Calculated properties

| formula | symmetry | system | theory | remark | result |
|---|---|---|---|---|---|
| Ag3Pb2Cl7 | Cm | (10-1) surface | r²SCAN+rVV10 | - | γ_surf 0.35 J m-2 |
| Ru2La2Si2C | C2/m | - | DFT-r2SCAN | - | formation enthalpy -0.78 eV per atom |
| Li2BeSiO4 | Pc | - | DFT-r2SCAN | - | κL along a at 300 K (BTE, r2SCAN) 27.87 W/m·K; r2SCAN lattice thermal conductivity κL in the b direction at 300 K from the phonon Boltzmann equation 25.61 W/m·K; lattice thermal conductivity along the c axis at 300 K (BTE, r2SCAN) 28.16 W/m·K; cutoff MFP giving half of the total lattice thermal conductivity at 300 K by the BTE with the r2SCAN meta-GGA 81.1 nm; average lattice thermal conductivity κL at 300 K without isotope scattering (Boltzmann transport equation, r2SCAN) 27.67 W/m·K; fractional four-phonon contribution to the inverse lifetime of heat-carrying phonons at 300 K from Boltzmann transport theory at the r2SCAN level 4.0 % |
| CrB-type AlHf | Cmcm | - | Ziman's formula (on r²SCAN's electron-phonon coupling, with PBEsol's spin-orbit correction) | - | (1/ρ)(dρ/dT) of the phonon-limited resistivity at 300 K in r2SCAN with any SOC correction 0.358 % per K |
| CsPO2F2 | Pnma | - | DFT-r2SCAN | - | formation enthalpy -2.72 eV per atom |
| ordered Mg0.8Cd0.2Te | P3m1 | - | r²SCAN+rVV10 | - | r2SCAN-BTE phonon thermal conductivity at 300 K, maximised over all directions 6.63 W/m·K |
| LaCrSbO6 | Cc | - | Boltzmann equation in r²SCAN+U | without scattering by spins | r2SCAN+U anisotropy ratio (max/min) of the lattice thermal conductivity at 300 K 1.23; smallest eigenvalue of the κ_lat tensor (r2SCAN+U, T = 300 K) 3.98 W/m·K; directionally averaged κL at 300 K (BTE, r2SCAN+U) 4.51 W/m·K |
| wollastonite (CaSiO3) | P-1 | - | DFT-r2SCAN | - | elastic shear modulus 51 GPa; modulus of elasticity 131 GPa |
| TaBO4 | I41/amd | - | DFT-r2SCAN | - | formation enthalpy -2.93 eV per atom |
| In2HgO4 | Fd-3m | wavelength: 355, thickness: 2000, diameter: 50, bias: 3, gap: HSE06, bands: semilocal, hole mobility: 20 | AMSET (on r²SCAN's bands) | with an input set by hand | electron mobility in the photodiode 293.3 cm² V⁻¹ s⁻¹ |
| Tb2Ge2O7 | Fd-3m | - | Boltzmann equation in r²SCAN | - | coherence fraction κC/(κP + κC) at 300 K from r2SCAN BTE calculations 9.83 %; ratio of κL in the most conductive direction to that in the least conductive at 300 K (Boltzmann transport, r²SCAN) 1.00; lowest directional κL at 300 K (r2SCAN, phonon BTE) 5.96 W/m·K; r2SCAN Boltzmann-equation mean phonon linewidth relative to frequency at 300 K 2.46 %; average lattice thermal conductivity at 300 K (r2SCAN) 5.96 W/m·K |
| Sc4CSb2 | I4/mmm | - | DFT-r2SCAN | the magnetic order is undecided | total magnetic moment per atom 0.17 μB/atom |